{"formula": "Nb5Re", "sg": "Cmmm", "xc": "r²SCAN", "formation enthalpy [eV per atom]": -0.1}
{"formula": "tetragonal ZnAl₆₀Si₁₅", "sg": "I4", "case": "no spin", "xc": "r²SCAN", "volume per atom [Å³ per atom]": 16}
{"formula": "Be2Ge2As3P", "sg": "C2", "case": "(11-1) surface, against: GaAs", "xc": "r2SCAN+rVV10", "depth of the valence band maximum below the vacuum level in semilocal DFT [eV]": 5.24, "depth of the conduction band minimum below the vacuum level in semilocal DFT [eV]": 4.35}
{"formula": "rhombohedral Li₃BiTe₃", "sg": "R-3", "xc": "r2SCAN+rVV10", "magnetization M [Bohr magnetons per atom]": 0.0}
{"formula": "(0001) trigonal In₃BiTe surface", "sg": "P3m1", "xc": "RPBE", "remark": "relaxed again to a volume 12% larger than its try's", "RPBE-calculated hydrogen adsorption energy ΔE_H* [eV]": 0.70}
{"formula": "(101) orthorhombic TiIrSi surface", "sg": "Pnma", "xc": "r²SCAN", "specific surface energy [J/m^2]": 2.4}
{"formula": "YGaI", "sg": "P-3m1", "xc": "rev-vdW-DF2", "volume per atom [Å³ per atom]": 29}
{"formula": "monoclinic K₃Bi₂", "sg": "C2/c", "xc": "r2SCAN+rVV10", "calculated band-gap energy [eV]": 0.0}